crystal  symmetry  functional  result
Ni₂TbB₂C  I4/mmm, tetragonal  DFT (r2SCAN)  minimum B–C interatomic distance 1.49 Å; minimum Ni–B interatomic distance 2.08 Å; minimum Tb–C interatomic distance 2.50 Å
V₅P₃  P6₃/mcm, hexagonal  DFT (r2SCAN)  minimum V–P interatomic distance 2.35 Å; smallest vanadium–vanadium separation d_min 2.39 Å
Pd₂Ta  Immm, orthorhombic  DFT (r2SCAN)  minimum Ta–Pd interatomic distance 2.77 Å
PdLi₂Cl₅  Cmcm, orthorhombic  r2SCAN+rVV10  minimum Pd–Cl interatomic distance 2.30 Å; minimum Li–Cl interatomic distance 2.41 Å
Ba₂SeI₂  R3̄m, rhombohedral  r2SCAN+rVV10  minimum Ba–Se interatomic distance 3.35 Å; minimum Ba–I interatomic distance 3.41 Å
Zr₂La₂O₅Te₂  I4/mmm, tetragonal  r2SCAN+rVV10  minimum Zr–O interatomic distance 1.95 Å; minimum La–O interatomic distance 2.60 Å; minimum La–Te interatomic distance 3.20 Å
Y₃C₂  P3̄m1, trigonal  r2SCAN+rVV10  minimum Y–C interatomic distance 2.38 Å
VS  Cmcm, orthorhombic  DFT (r2SCAN)  minimum V–S interatomic distance 2.50 Å